First-principles data

Ca₃InNSb₂ (space group Immm, no. 71), Ge_Sb center, substitution level 1/10 | HSE | density of states N(E) averaged over approximately E_F ± 0.4 eV 0.214 states/eV per atom
La₄AgZn₃ (space group P4/mmm, no. 123) | GGA-PBEsol | density of states N(E) averaged over approximately E_F ± 0.4 eV 0.969 states/eV per atom
Cr4FeIr4 (space group Imm2) | r²SCAN | density of states N(E) averaged over approximately E_F ± 0.4 eV 1.175 states/eV per atom | polycrystalline shear modulus in the Voigt-Reuss-Hill approximation 156.4 GPa | Hill Young's modulus E_H 403.9 GPa | Poisson's ratio from the Hill-averaged bulk and shear moduli 0.291 | polycrystalline longitudinal sound velocity 5.928 km s⁻¹ | speed of sound (shear waves, polycrystal) 3.218 km s⁻¹
Ag₄In (space group I4/m, no. 87) | DFT-LDA | density of states N(E) averaged over approximately E_F ± 0.4 eV 0.282 states/eV per atom
V₅Ru₆Si (space group Cmmm, no. 65), Va_V× center (next to 8 Ru), 36-atom supercell | HISS | density of states N(E) averaged over approximately E_F ± 0.4 eV 0.555 states/eV per atom
Hf₂Zr₂Al₃ (space group Cmmm, no. 65) | N12 | density of states N(E) averaged over approximately E_F ± 0.4 eV 0.575 states/eV per atom
dilithium cuprate (Li₂CuO₂) (space group C2/m, no. 12), S_O center, substitution level 1/12 | GGA-PBEsol (remark: doubtful: the moment doesn't fit the electron count, so bands are partly filled on this k-mesh) | density of states N(E) averaged over approximately E_F ± 0.4 eV 0.221 states/eV per atom | near-E_F spin polarization -11.62 % | total magnetization of the cell 4.966 Bohr magnetons | maximum site-projected spin moment 0.550 Bohr magnetons
Ti₂PtPdGa₂ (space group P6̄m2, no. 187), Ge_Ga center (next to 3 Pd, 2 Pt and 6 Ti), substitution level 1/12 | r²SCAN | density of states N(E) averaged over approximately E_F ± 0.4 eV 0.649 states/eV per atom
TaNi₂Te₃, two-dimensional structure | v2-sregTM | density of states N(E) averaged over approximately E_F ± 0.4 eV 0.530 states/eV per atom
NiAg₂Cu₅ (space group R3m, no. 160), Li_Cu center (site 2 of 5), with 5% lithium | N12 | density of states N(E) averaged over approximately E_F ± 0.4 eV 0.439 states/eV per atom | maximum site-projected spin moment 0.005 Bohr magnetons
Sc₃ZrCo₈ (space group R3m, no. 160), Va_Sc× center (next to 12 Co, 3 Sc and 1 Zr), 36-atom supercell | r²SCAN (remark: doubtful: the cells may be in different spin or electronic states, so their differences needn't come from the stated change) | density of states N(E) averaged over approximately E_F ± 0.4 eV 0.829 states/eV per atom
Sr4IrRuO8 (space group Cmmm) | rVV10 | density of states N(E) averaged over approximately E_F ± 0.4 eV 0.353 states/eV per atom | near-E_F spin polarization -12.39 % | maximum site-projected spin moment 1.352 Bohr magnetons
BaMg₄Pd (space group Pmma, no. 51) | HSE | density of states N(E) averaged over approximately E_F ± 0.4 eV 0.510 states/eV per atom
Pt4SSe5Te2 (space group P1), neutral Pt-on-Se antisite (site 3 of 5), 24-atom cell | r2SCAN+rVV10 | density of states N(E) averaged over approximately E_F ± 0.4 eV 0.220 states/eV per atom
La₆Sc₃PdIr₁₁Sb₉ (space group C222, no. 21) | HSE | density of states N(E) averaged over approximately E_F ± 0.4 eV 0.421 states/eV per atom
Mg₂Pt₆B (space group P4/mmm, no. 123), Va_Pt× center (14-fold site), 36-atom supercell | r²SCAN | density of states N(E) averaged over approximately E_F ± 0.4 eV 0.487 states/eV per atom
Lu₃NiGa₂Ge₃ (space group P6̄2m, no. 189) | HSE | density of states N(E) averaged over approximately E_F ± 0.4 eV 0.338 states/eV per atom
WV₃Se₈, Va_V× center (site 3 of 3) in a sheet, 36-atom supercell | r²SCAN | density of states N(E) averaged over approximately E_F ± 0.4 eV 0.386 states/eV per atom | near-E_F spin polarization -18.55 % | total magnetization of the cell 5.372 Bohr magnetons | maximum site-projected spin moment 1.042 Bohr magnetons
YCoRuGe₂ (space group I4̄m2, no. 119) | WC | density of states N(E) averaged over approximately E_F ± 0.4 eV 0.503 states/eV per atom
TiNbRuAl₅ (space group P4/mmm, no. 123) | r²SCAN | density of states N(E) averaged over approximately E_F ± 0.4 eV 0.611 states/eV per atom
La₅PdCu₂ (space group Fmmm, no. 69), Va_Pd× center, 32-atom supercell | HSE | density of states N(E) averaged over approximately E_F ± 0.4 eV 0.986 states/eV per atom
VAl12 (space group Im-3), Ge substituting for Al, 1 in 24 | HSE | density of states N(E) averaged over approximately E_F ± 0.4 eV 0.370 states/eV per atom
TiTa₅Al₂C₄ (space group P3̄m1, no. 164), Zr_Ta center (site 2 of 3), substitution level 1/20 | r²SCAN | density of states N(E) averaged over approximately E_F ± 0.4 eV 0.262 states/eV per atom
TaPtS₂Se₂, Cl_Se center (next to 2 Pt and 1 Ta) in a sheet, with 12.5% chlorine | GGA-PBEsol | density of states N(E) averaged over approximately E_F ± 0.4 eV 0.239 states/eV per atom